r2SCAN+rVV10 gives a W interstitial (W_{i}) in alpha-As2Te3 (remark: this charge state isn't settled) a r_min(W–Te), charge state q = +4 of 2.52 Å, a r_min(W–As), charge state q = +1 of 2.54 Å and a r_min(W–As), charge state q = 0 of 2.50 Å.